At the r2SCAN+rVV10 level, a short-circuited LaNiO3/KNbO3/LaNiO3 (001) capacitor with a tetragonal P4mm film and LaO-terminated electrodes (17 cation planes thick, ending in NbO2, cubic perovskite LaNiO3 strained to fit the film, started as one domain, polarity named as it started, at the interface that the polarization points away from) (remark: not checked against measurements; the film split into two opposed domains, so its polarization and field are only means) shows an interfacial Nb–La contact density (Nb in the film, La in the electrode) of 25.4 per nm², a shortest Nb(film)–La(electrode) distance of 3.61 Å, a mean separation of film Nb and electrode La atoms in contact across the interface of 3.61 Å, an interfacial K–La contact density (K in the film, La in the electrode) of 6.3 per nm², a shortest K(film)–La(electrode) distance of 4.26 Å and a mean separation of film K and electrode La atoms in contact across the interface of 4.26 Å.